DFT results

| crystal | case | theory | remark | stiffened longitudinal acoustic velocity along c [km/s] |
|---|---|---|---|---|
| wurtzite GaN with 33.3% Y on the cation sublattice | (0001)-oriented film at -2% biaxial strain, single Ga$_{32}$Y$_{16}$N$_{48}$ special quasirandom structure | PBEsol | not checked against measurements | 6.53 |
| wurtzite GaN with 33.3% La on the cation sublattice | (0001)-oriented film at -2% biaxial strain, single Ga$_{32}$La$_{16}$N$_{48}$ special quasirandom structure | PBEsol | not checked against measurements | 5.83 |
| wurtzite AlN co-doped with B (16.7% of cation sites) and Y (16.7% of cation sites) | cell and ions relaxed to zero stress, single Al$_{32}$B$_8$Y$_8$N$_{48}$ SQS cell | r2SCAN | - | 9.16 |
| wurtzite Al$_{0.75}$Sc$_{0.25}$N with 16.7% Gd on the cation sublattice | cell and ions relaxed to zero stress, single Al$_{28}$Sc$_{12}$Gd$_8$N$_{48}$ SQS cell | LDA | - | 7.22 |